Crystal & System & Method & Remark & Result \\
\hline
H-passivated Ge(111) surface with one H bonded to each top-layer Ge & band of the Ge-H stretch of GeH bonded to three Ge (5 modes per cell) at the reacting site before the step Ge-H* + SiMe3(NMe2) → Ge-SiMe3* + HNMe2, cell area 1.2 nm² & r2SCAN+rVV10 & - & lowest harmonic normal-mode frequency within the band 2040 1/cm; harmonic wave number of the uppermost mode in the band 2051 1/cm \\
(101) facet of SiO$_{2}$ (α-cristobalite) terminated by NH$_{2}$ at an areal density of 4.9 nm⁻² & band of the rock of NH2 bonded to Si (mixed with the motion of the slab's own bonds; Si-N stretch of NH2 bonded to Si; 4 modes per cell) at the reacting site after the step N-H* + HfCl4 → N-HfCl3* + HCl, cell area 1.6 nm² & r2SCAN+rVV10 & such values missed their lab check in r2SCAN+rVV10; one of several forms of this termination; the product may have lower forms & lowest harmonic normal-mode frequency within the band 891 1/cm; harmonic wave number of the uppermost mode in the band 925 1/cm; ν̃_harm (E ⊥ surface) 892 1/cm; harmonic wavenumber for an electric field parallel to the surface 899 1/cm \\
uncovered InP(110) & band of the rock of CH3 bonded to Si (mixed with the antisymmetric Si-C stretch of CH3 bonded to Si; the 3rd highest in wavenumber of 4 such; 2 modes per cell) at the reacting site after the step SiMe3(NMe2) → SiMe3* + NMe2*, cell area 1.5 nm² & r2SCAN+rVV10 & the product may have lower forms & lowest harmonic normal-mode frequency within the band 753 1/cm; harmonic wave number of the uppermost mode in the band 758 1/cm \\
Si(100)-(2×1):H with one H bonded to each Si of every dimer & band of the bend of SiH bonded to three Si (6 modes per cell) at the reacting site after the step Si-H* + Mo(NtBu)2(NMe2)2 → Si-Mo(NtBu)2(NMe2)* + HNMe2, cell area 1.2 nm² & r2SCAN+rVV10 & the product may have lower forms & lowest harmonic normal-mode frequency within the band 595 1/cm; harmonic wave number of the uppermost mode in the band 650 1/cm \\
bare molybdenum (110) substrate & band of the rock of CH3 bonded to two Mo and Pt (2 modes per cell) at the reacting site after the step Pt(MeCp)Me3 → Pt(MeCp)Me2* + Me*, cell area 1.1 nm² & r2SCAN+rVV10 & such values missed their lab check in r2SCAN+rVV10; other bonds also changed, which the equation doesn't show; the product may have lower forms & lowest harmonic normal-mode frequency within the band 731 1/cm; harmonic wave number of the uppermost mode in the band 752 1/cm \\
Al$_{2}$O$_{3}$(0001) (α phase, bare surface) & band of the antisymmetric C-H stretch of CH3 bonded to Si (5 modes per cell) at the reacting site after the step SiMe3Cl → SiMe3* + Cl*, cell area 1.4 nm² & r2SCAN+rVV10 & such values missed their lab check in r2SCAN+rVV10; other bonds also changed, which the equation doesn't show; the product may have lower forms & lowest harmonic normal-mode frequency within the band 3074 1/cm; harmonic wave number of the uppermost mode in the band 3149 1/cm; ν̃_harm (E ⊥ surface) 3081 1/cm; harmonic wavenumber for an electric field parallel to the surface 3114 1/cm \\
bare hexagonal La2O3(0001) & band of the antisymmetric Mo-O stretch of O bonded to La and Mo (2 modes per cell) at the reacting site after the step MoO2Cl2 → MoO2Cl* + Cl*, 1.2 nm² cell & r2SCAN+rVV10 & such values missed their lab check in r2SCAN+rVV10; the product may have lower forms & lowest harmonic normal-mode frequency within the band 834 1/cm; harmonic wave number of the uppermost mode in the band 842 1/cm \\
otherwise clean Si0.75Ge0.25(001)-2×1 & band of the bend of SiH bonded to Ge and two Si (mixed with the bend of SiH bonded to three Si; 2 modes per cell) at the reacting site before the step H* + H* → H2(g) (at the two atoms of one dimer (Si-H and Si-H)), cell area 2.4 nm² & r2SCAN+rVV10 & - & lowest harmonic normal-mode frequency within the band 590 1/cm; harmonic wave number of the uppermost mode in the band 614 1/cm \\
4H-SiC(0001) surface with each topmost Si atom terminated by one OH group & band of the O-H stretch of weakly hydrogen-bonded OH bonded to Si (3 modes per cell) at the reacting site after the step O-H* + HfCl4 → O-HfCl3* + HCl, cell area 1.0 nm² & r2SCAN+rVV10 & an idealized termination; the product may have lower forms & lowest harmonic normal-mode frequency within the band 3674 1/cm; harmonic wave number of the uppermost mode in the band 3719 1/cm; ν̃_harm (E ⊥ surface) 3694 1/cm; harmonic wavenumber for an electric field parallel to the surface 3689 1/cm \\